r2SCAN+rVV10 predicts that an O atom (bonded to C and Si; one of 2 alike) of intact adsorbed Si(OEt)4 on half-monolayer (2×1) phase of O in triply coordinated sites on Mo(110) (coverage 0.89 per nm²) (remark: at best metastable, as a reacted form is lower) has a length of the O–C bond of 1.44 Å, a length of the O–Si bond of 1.61 Å and a z − z(top heavy atom of the adsorbate-free surface) of 3.3 Å.
HSE06 gives the F_O–Y_Hf complex in hafnium orthosilicate (HfSiO4) (space group No. 141) (in its lowest form at each charge) (remark: the supercell may bias an open shell's anisotropy; not checked against measurements) a lowest principal elastic dipole moment at charge +1 and EF = Ev (positive sign: defect expands the lattice) of 10.6 eV, an intermediate principal component of the defect elastic dipole in charge state +1, Fermi energy at the valence-band maximum, positive for a defect that expands the host of 13.6 eV and a highest principal component of the elastic dipole tensor, P_max (charge state +1, Fermi level at the valence band maximum, positive for expansion of the host) of 18.9 eV.
HSE06 gives a S substitutional on C neighboring a vanadium substitutional on Si in 4H-carborundum (4H polytype, charge +1, spin 1, on the quasi-cubic site of C and the quasi-cubic site of Si, about C3v symmetry, nucleus: C with 4 Si at 1.93 to 1.95 Å and 1 V at 2.48 Å, 2.48 Å from the atom with the most spin) a ¹³C Fermi contact term a of -2.91 MHz, a dipolar part of the ¹³C hyperfine interaction, (A∥ − A_iso)/2 of 0.28 MHz, a Voronoi atomic spin population ρ of 0.016 electrons, a net s-electron spin within the atom's projector augmented-wave sphere of -0.001 electrons and a PAW-sphere p spin population of the atom of 0.005 electrons.
HSE06 gives interstitial N2 in a-In2O3 (mean over sites beside voids) (remark: a learned potential made the glass; not checked against measurements; a lower hop is often missed; one hop doesn't show how mobile it is; the sites that gave a value needn't be typical) a lowest barrier for an elementary N2 migration step at charge 0 of 1.48 eV.
r2SCAN+rVV10 gives the band of the scissor of NH2 bonded to Hf and Si (mixed with the scissor of NH2 bonded to Hf; scissor of NH2 bonded to Si; 2 modes per cell) at the reacting site before the step N-H* + N-Hf(NH2)3* → (N)2Hf(NH2)2* + NH3 (earlier: HfCl4 binds at N-H and loses Cl as HCl, then NH3 replaces the grafted group's Cl with NH2, releasing HCl (three times)) on (0001) surface of β-Si3N4 bearing 6.0 NH2 and 6.0 NH per square nanometer (1.5 nm² cell) a relative weight of the specified vibration in the band of 48 %.
HSE06 gives the Li_Zn–Mg_Zn complex in indium gallium zinc oxide (InGaZnO4) (space group No. 10) (Ga and Zn ordered in rows, charge 0, spin 1/2, about C1 symmetry, nucleus: Zn with 4 O at 1.97 to 2.03 Å, 2.03 Å from the atom with the most spin) an eQV_zz/h (⁶⁷Zn) of 13.3 MHz, an electric field gradient asymmetry parameter of 0.42, a Voronoi atomic spin population ρ of -0.001 electrons, a net s-electron spin within the atom's projector augmented-wave sphere of -0.004 electrons, a PAW-sphere p spin population of the atom of -0.005 electrons and an atomic d spin population ρd (PAW sphere) of 0.007 electrons.
PBE0-D3(BJ)//ωB97X-D3(BJ) gives the homogeneous gas reaction in which PtCl2(CO)2 oxidatively adds HF to afford PtHCl2F(CO)2 (remark: the same calculation in ωB97M-V missed its lab check on transition metals' reaction enthalpies) an enthalpy change from reactants to products at 298 K of 183.0 kJ/mol.
RPBE//rev-vdW-DF2 gives the reaction 2 MoOCl4(g) + 3 N2H4(g) → Mo2N(s) + 5/2 N2(g) + 8 HCl(g) + 2 H2O(g) (remark: this method missed its lab check, putting depositions too far uphill) an electronic energy change of the reaction, ΔE of -0.29 eV, a reaction free energy at 200 °C with each gas at 1 bar of -6.22 eV, a reaction free energy at 300 °C with each gas at 1 bar of -7.23 eV and a reaction free energy at 400 °C with each gas at 1 bar of -8.25 eV.
RPBE on rescaled r2SCAN geometries gives H at a vacancy trap on the N sublattice of Ta4N5 (space group No. 87) (the lowest of the inequivalent N sites, H next to 5 Ta) (remark: not checked against measurements) an interstitial H–vacancy binding energy without zero-point correction (positive = attractive) of 1.29 eV and an Eb(H–vacancy) for interstitial H (positive = bound, incl. r²SCAN ZPE) of 1.44 eV.
G0W0@ωB97X-D3(BJ)//ωB97X-D3(BJ) predicts that gaseous WO2Br (name: bromodioxotungsten) (remark: not checked against measurements) has a binding energy of the occupied level numbered 13 from the HOMO, degenerate sets counted once of 24.7 eV, a binding energy of the occupied level numbered 14 from the HOMO, degenerate sets counted once of 28.7 eV and a binding energy of the occupied level numbered 15 from the HOMO, degenerate sets counted once of 29.1 eV.
rev-vdW-DF2 predicts that the hexagonal MoSi2(10-11) surface (Si-terminated) containing one Mg-on-Mo point defect at a depth of 1.7 Å (Mg relaxes off the site) (remark: this method missed its lab check on pure metals) has a reaction energy ΔE for host + Mg(s) → Mg-substituted host + Mo(s) of 1.28 eV and a segregation energy relative to the equivalent site 4.6 Å below the surface (negative if this site is favored) of -1.28 eV.
r²SCAN predicts that Fe interstitial in hydrogenated amorphous silicon nitride (a-SiN:H, 20 at.% H) (mean over cells' lowest sites) (remark: not checked against measurements; the glass is a bond-switching model; the guest binds to a flaw of the glass in some cells) has an E(0/+2) - E_VBM of 1.31 eV and an E(-1/0) - E_VBM of 2.59 eV.
r2SCAN ΔSCF on r2SCAN+rVV10 geometries predicts that a C atom (in a molecule with no bond to the surface; bonded to 2 O and C) of intact adsorbed acetic acid on SiO2(0001) (α-quartz, 9.7 geminal silanols/nm²) (coverage 0.70 per nm²) (remark: not checked against measurements) has a C 1s chemical shift in the initial-state approximation, referenced to carbon bonded to 2 O and one C in the free AcOH molecule of 1.41 eV.
rev-vdW-DF2 predicts that the band of the Al-C stretch of CH3 bonded to Al and Ru (mixed with the symmetric Ru-O stretch of O bonded to Al and three Ru; Al-C stretch of CH3 bonded to Al; the lower in wavenumber of 2 such; one mode per cell) at the reacting site after the step AlMe3 → AlMe2* + Me* on Ru(0001) with a (2×2) O adlayer at quarter-monolayer coverage in hcp hollows (1.0 nm² cell) (remark: such values missed their lab check in r2SCAN+rVV10; the product may have lower forms) has a harmonic frequency ω of 497 cm^-1.
ωB97X-D3(BJ) predicts that the first-order saddle point on the gas-phase protolysis pathway from Sn(CH3)2I2 + HI to Sn(CH3)I3 + CH4 (singlet path) has a r(H–C) for the bond being formed of 1.39 Å and a MBO of the forming H–C bond of 0.36.
PBEsol predicts that diffusion of the O self-interstitial along the (101) twin boundary in monoclinic HfO2 (charge -2) (remark: the same calculation in r2SCAN missed its lab check; no finite-size charge correction) has a migration barrier along [010] of 0.68 eV, a migration barrier along [-101] of 0.56 eV and a migration barrier along the easiest direction, referenced to bulk of 0.34 eV.